Calculated properties

Task: estimate the optB88-vdW//r²SCAN+rVV10 result for the reaction Hf(OiPr)4 → C12H27HfO4* + H* (by C-H scission; Hf(OiPr)4 = tetraisopropoxohafnium) at a full inhibitor layer of (dimethylamino)trimethylsilane (bound by SiMe3(NMe2) → SiC5H14N* + ½ H2; 1.9 per nm²) on clean ruthenium (0001) surface (1.57 nm² supercell) (remark: not checked against measurements; an unconfirmed saddle; the inhibitors move aside, over an unknown barrier).
Answer: energy of the transition state with respect to the separated reactants -0.19 eV, activation energy Ea referenced to the adsorbed state 0.59 eV and transition-state destabilization by the inhibitor (positive if raised), inhibited minus uninhibited surface at their respective best sites 1.94 eV

Q: What does r²SCAN+rVV10 give for the reaction HfCp(NMe2)3 → Hf(C5H5)(NMe2)2* + NMe2* (HfCp(NMe2)3 = (cyclopentadienyl)tris(dimethylamido)hafnium) at a full inhibitor layer of (dimethylamino)trimethylsilane (bound by SiMe3(NMe2) → SiC5H14N* + ½ H2; 2.0 per nm²) on clean tungsten (110) surface (1.48 nm² supercell) (remark: not checked against measurements; from a constrained structure, not a true saddle; the inhibitors move aside, over an unknown barrier)?
A: The energy of the transition state with respect to the separated reactants is 2.25 eV, the activation energy Ea referenced to the adsorbed state is 2.93 eV and the transition-state destabilization by the inhibitor (positive if raised), inhibited minus uninhibited surface at their respective best sites is 5.22 eV.

Q: What does ωB97M-V//r²SCAN+rVV10 give for the reaction O-H* + MoO2Cl2 → O-MoO2Cl* + HCl at a full inhibitor layer of acetic acid (bound by AcOH + OH* → C2H3O2* + H2O; 3.4 per nm²) on a-SiO2 with an OH site density of 4.1 sites/nm² (1.45 nm² supercell) (remark: not checked against measurements; one patch of a glass that a learned potential made; the slab has a lower form)?
A: The energy of the transition state with respect to the separated reactants is 0.60 eV, the activation energy Ea referenced to the adsorbed state is 1.41 eV, the energy change of reaction from isolated reactants to adsorbed products is -0.09 eV and the ΔEr for non-interacting reactants going to non-interacting products is 0.26 eV.

Task: estimate the ωB97M-V//r²SCAN+rVV10 result for the reaction InMe3 → InMe2* + Me* (InMe3 = trimethylindium) on a-Al2O3 with an OH site density of 7.2 sites/nm² (1.11 nm² supercell) (remark: r2SCAN+rVV10 missed its lab check on barriers; one patch of a glass that a learned potential made; the slab has a lower form).
Answer: energy of the transition state with respect to the separated reactants -0.93 eV

Task: estimate the ωB97M-V//r²SCAN+rVV10 result for the reaction [C2H3O2]* + TiCl4 → Cl* + [C2H3O2]TiCl3 at a full inhibitor layer of acetic acid (bound by AcOH + NH2* → C2H3O2* + NH3; 4.3 per nm²), less one molecule per cell, on amorphous Si3N4 with 4.3 NH2 and 4.3 NH per nm² (1.16 nm² cell) (remark: not checked against measurements; its edge-sharing tetrahedra may be unusually reactive; one patch of a glass that a learned potential made; the slab has a lower form).
Answer: energy of the transition state with respect to the separated reactants 0.65 eV, activation energy Ea referenced to the adsorbed state 2.17 eV, energy change of reaction from isolated reactants to adsorbed products -0.43 eV and ΔEr for non-interacting reactants going to non-interacting products 0.28 eV

Task: estimate the HSE06-D3(BJ)//r²SCAN+rVV10 result for the reaction O-H* + TiCl4 → O-TiCl3* + HCl at a full inhibitor layer of acetic acid (bound by AcOH + OH* → C2H3O2* + H2O; 4.1 per nm²), less one molecule per cell, on amorphous TiO2 with 4.1 OH per nm² (1.46 nm² cell) (remark: not checked against measurements; one patch of a glass that a learned potential made).
Answer: energy of the transition state with respect to the separated reactants -0.61 eV, activation energy Ea referenced to the adsorbed state 0.36 eV, transition-state destabilization by the inhibitor (positive if raised), inhibited minus uninhibited surface at their respective best sites 0.68 eV, energy change of reaction from isolated reactants to adsorbed products -1.05 eV and ΔEr for non-interacting reactants going to non-interacting products -0.69 eV

Q: What does HSE06-D3(BJ)//r²SCAN+rVV10 give for the reaction [C2H3O2]* + MoO2Cl2 → Cl* + [C2H3O2]MoO2Cl* at a full inhibitor layer of acetic acid (bound by AcOH + OH* → C2H3O2* + H2O; 3.9 per nm²) on a-Ta2O5 with an OH site density of 4.7 sites/nm² (1.27 nm² supercell) (remark: not checked against measurements; a lower path may exist; one patch of a glass that a learned potential made; the reference layer relaxed to a lower form; the slab has a lower form; the top may be a constrained point on the way into the layer)?
A: The energy of the transition state with respect to the separated reactants is -0.73 eV.

Q: What does optB88-vdW//r²SCAN+rVV10 give for the reaction Hf(NMe2)4 → Hf(NMe2)3* + NMe2* (Hf(NMe2)4 = tetrakis(dimethylamido)hafnium) at a full inhibitor layer of butylphosphonic acid (bound by BuPO3H2 → PC4H10O3* + ½ H2; 5.4 per nm²) on clean copper (111) surface (1.48 nm² supercell) (remark: not checked against measurements; a surface atom is drawn up, over an unknown barrier; from a constrained structure, not a true saddle; its electronic state is in doubt)?
A: The energy of the transition state with respect to the separated reactants is 2.94 eV and the activation energy Ea referenced to the adsorbed state is 3.69 eV.

Task: estimate the r²SCAN+rVV10 result for the reaction Si-Si + NH3 → Si-NH2 + H-Si of one molecule with one Si-Si bond in amorphous Si40C44H60 (SiC:H, [H] = 42 at.%) (one typical scissile bond of 2.33 Å, first coordination shell of the attacked Si: 1 H, 1 C, 2 Si, of the leaving Si: 3 C, 1 Si at 99°, 103° and 114° from the bond) (remark: barely checked against measurements; the glass is a bond-switching model; probably about 0.2 eV too low, to judge by coupled cluster on molecules).
Answer: ΔE‡ (relative to the separated gas molecule and glass) 2.76 eV

Q: What does r²SCAN+rVV10 give for the reaction Si-O + H2O → Si-OH + H-O of one molecule with one Si-O bond in amorphous Si40O70 (SiOₓ, x = 1.75) (minimum from a search over such bonds) (remark: barely checked against measurements; the glass is a bond-switching model; probably about 0.2 eV too low, to judge by coupled cluster on molecules)?
A: The ΔE‡ (relative to the separated gas molecule and glass) is 0.31 eV.

Q: What does ωB97M-V//r²SCAN+rVV10 give for the reaction O-[C3H9Si]* + Hf(MeCp)2Me(OMe) → O-Hf(MeCp)2(OMe)* + [C3H9Si]Me (Hf(MeCp)2Me(OMe) = methoxo(methyl)bis(methylcyclopentadienyl)hafnium) at a full inhibitor layer of (dimethylamino)trimethylsilane (bound by SiMe3(NMe2) + H* → SiC3H9* + C2H7N; 2.5 per nm²) on amorphous HfO2 with 6.7 OH per nm² (1.19 nm² cell) (remark: not checked against measurements; a higher saddle may lie on the way; a spectator ligand has slipped on or left its metal; an unconfirmed saddle; one patch of a glass that a learned potential made)?
A: The energy of the transition state with respect to the separated reactants is 2.72 eV and the activation energy Ea referenced to the adsorbed state is 3.74 eV.

Q: What does r²SCAN+rVV10 give for the reaction SiH2(g) + Cl* → SiH2Cl* (insertion in a surface bond) at a surface Si atom on Cl-covered Si(111) (1.15 nm² cell) (remark: not checked against measurements; a structure isn't fully relaxed; other bonds change too; the saddle covers only part of the step; the saddle may be that of another motion)?
A: The ETS − E(separated reactants) is -0.18 eV.

Task: estimate the HSE06-D3(BJ)//r²SCAN+rVV10 result for the reaction O-H* + HfCl4 → O-HfCl3* + HCl at a full inhibitor layer of (dimethylamino)trimethylsilane (bound by SiMe3(NMe2) + H* → SiC3H9* + C2H7N; 2.8 per nm²) on Cu2O(100) with 5.6 bridging OH/nm² (model of native copper oxide) (1.43 nm² supercell) (remark: not checked against measurements; from a constrained structure, not a true saddle; the products lie above the transition state).
Answer: energy of the transition state with respect to the separated reactants 0.79 eV and transition-state destabilization by the inhibitor (positive if raised), inhibited minus uninhibited surface at their respective best sites 1.71 eV

Q: What does optB88-vdW//r²SCAN+rVV10 give for the reaction Hf(NMe2)4 → Hf(NMe2)3* + NMe2* (Hf(NMe2)4 = tetrakis(dimethylamido)hafnium) at a full inhibitor layer of (dimethylamino)trimethylsilane (bound by SiMe3(NMe2) → SiC5H14N* + ½ H2; 2.0 per nm²) on clean molybdenum (110) surface (1.54 nm² supercell) (remark: not checked against measurements; the inhibitors move aside, over an unknown barrier)?
A: The energy of the transition state with respect to the separated reactants is 0.74 eV, the activation energy Ea referenced to the adsorbed state is 1.52 eV, the transition-state destabilization by the inhibitor (positive if raised), inhibited minus uninhibited surface at their respective best sites is 3.50 eV and the energy change of reaction from isolated reactants to adsorbed products is 0.47 eV.

Q: What does r²SCAN on r²SCAN+rVV10 geometries give for the reaction Si-N + H2 → Si-H + H-N of one molecule with one Si-N bond in amorphous SiCN:H with a hydrogen content of 39 at.% (simulation cell Si36N22C28H54) (minimum from a search over such bonds) (remark: barely checked against measurements; the glass is a bond-switching model; probably about 0.2 eV too low, to judge by coupled cluster on molecules; the attacked bond doesn't fully break)?
A: The ΔE‡ (relative to the separated gas molecule and glass) is 1.67 eV.

Q: What does r²SCAN on r²SCAN+rVV10 geometries give for the reaction Si-O + H2O → Si-OH + H-O of one molecule with one Si-O bond in Si4O5N2 (amorphous) (minimum from a search over such bonds) (remark: barely checked against measurements; a learned potential made the glass; probably about 0.2 eV too low, to judge by coupled cluster on molecules)?
A: The ΔE‡ (relative to the separated gas molecule and glass) is 0.17 eV.